Computed values

orthorhombic KSrFeO3 (#64) by PBE+U => a 5.796 Å, cell parameter along the b axis 11.31 Å, cell parameter along the c axis 12.38 Å
Ga4Al2N5P (P3m1) by revPBE => DOS near EF (about ±0.4 eV) 0.043 states/eV per atom
vacancy-ordered double perovskite Cs2PbCl6, uniaxial [111] strain of +0.75% by DFT-PBE => strain energy 0.024 meV atom⁻¹, axial stress under uniaxial loading (tensile positive) 0.090 GPa
Sc3Fe2Si3 (Cmcm), +3.38% shear strain between [100] and [010] by TPSS => DOS near EF (about ±0.4 eV) 0.603 states/eV per atom
Sc2InAlO6 (R3) by DFT-PBEsol => Debye temperature from elastic constants 608.9 K
TiTaN2 (R-3m) by PET-OMAD-S (machine-learned potential) => formation energy from the elements -1.6 eV/atom
Ta2Nb3C5 (C2/m) by TPSS => DOS near EF (about ±0.2 eV) 0.325 states/eV per atom
cubic ZrNb2 (#227) by WC => DOS near EF (about ±0.2 eV) 1.786 states/eV per atom